{"compound": "beta-gallium sesquioxide", "system": "H_i-Fe_Ga associate, charge +1, spin 5/2, on the Ga site with 6 O at a mean 2.00 Å, about Cs symmetry, nucleus: Ga with 4 O at 1.83 to 1.85 Å, 3.31 Å from the atom with the most spin, mean of 2 alike", "method": "DD-PBE0 on HSE06 geometries", "CQ(⁶⁹Ga) [MHz]": 15.0, "net unpaired spin inside the atomic Voronoi polyhedron [electrons]": 0.006}
{"compound": "wurtzite gallium mononitride", "space_group": "P6_3mc", "system": "V_N-Fe_Ga associate, charge +3, spin 5/2, about C3v symmetry, nucleus: Ga with 4 N at 1.93 to 2.08 Å, 4.41 Å from the atom with the most spin", "method": "PBEsol on HSE06 geometries", "CQ(⁶⁹Ga) [MHz]": 29.8, "net unpaired spin inside the atomic Voronoi polyhedron [electrons]": 0.023}